First-principles data

compound; symmetry; system; functional; result
Fe4RuSi5; R-3m; spin-orbit: if heavy; anisotropic Eliashberg theory in r²SCAN; anisotropic Eliashberg Tc with the r2SCAN functional (incl. SOC correction, if any) 0.0 K
Sr3YO4; #217; -; r²SCAN+rVV10; "calculated density 5.42 g cm⁻³; E_coh 5.75 eV per atom; DOS at the Fermi level 0.208 per eV per atom"
Cs3NiO3; #14; -; r²SCAN+U; compression modulus 27 GPa
perovskite PrRhO3; -; temperature: 300; r²SCAN+rVV10; lattice thermal conductivity along the c axis at 300 K (BTE, r2SCAN) 7.82 W/(m·K)
LiBe2BO4; I-4; -; r2SCAN; volume 6.9 A^3/atom
Mg2Ga; #62; (100) face; r2SCAN; specific surface energy 0.74 J m⁻²
Zr2Mo2GeC3; #194; -; r²SCAN with the coupling to phonons; γ (r2SCAN) 35.87 mJ/(mol K²)
Cs3CuGeTe4; #19; temperature: 300; Boltzmann equation in PET-MAD, on a structure that the potential relaxed and DFT didn't; "isotropic average of the lattice thermal conductivity κ_l at 300 K from MLP-based BTE calculations 0.25 W/(m·K); κ_L along the highest-κ_L direction (BTE, MLIP, 300 K) 0.26 W/(m·K); MLIP-BTE phonon thermal conductivity at 300 K, minimised over all directions 0.24 W/(m·K); lattice thermal conductivity anisotropy ratio κ_max/κ_min at 300 K (BTE, machine-learned potential) 1.11; average lattice thermal conductivity without isotope scattering at 300 K from the Boltzmann transport equation with a machine-learned interatomic potential 0.25 W/(m·K); average phonon linewidth as a percentage of frequency at 300 K from a BTE calculation with a machine learning potential (MLP) 5.57 %"
In2Se3; #186; -; HSE06; "N_v*K* (electrons, HSE06) 7.2; HSE06 conduction-band effective mass in the light-mass direction 0.27 mₑ; largest principal electron effective mass (HSE06) 1.19 mₑ; HSE06 minimum direct CB1–CB2 splitting near the CBM 0.00 eV; assured electron complexity factor (HSE06) 7.2; assured conduction-band density of states effective mass at the HSE06 level 1.34 mₑ"
FePS3; #12; -; HSE06; calculated bandgap 2.78 eV
RuN3Cl2; #12; (20-1) face; r²SCAN+rVV10; specific surface energy 0.10 J m⁻²
B2 NiIn; -; -; r2SCAN; "⟨ε_2^inter⟩ (λ = 800–2500 nm) 2.8; mean absorption cross section per unit volume of a small sphere in water at wavelengths from 700 to 1350 nm 10.8 μm² per μm³; mean absorption cross section per unit volume of a small sphere in water at wavelengths from 400 to 700 nm 18.4 μm² per μm³"
GaAsO4; #109; temperature: 300, bands: hse06, carriers: electrons, doping: 19; r²SCAN's bands fitted to HSE06's (with spin-orbit coupling); input bandgap (HSE06+SOC) 2.39 eV
Zn2I5Cl; #5; -; r²SCANh; enthalpy of formation -0.68 eV per atom
TlCuO; #15; -; r²SCAN+U; "shear modulus of elasticity 5 GPa; modulus of elasticity in tension 13 GPa"
Fe2TiO5; #60; -; r²SCAN+U; "maximum on-site magnetic moment 3.87 Bohr magnetons; saturation magnetisation μ_0M_s 0.00 T; energy change from FM to the most stable non-FM ordering -126 meV per magnetic atom"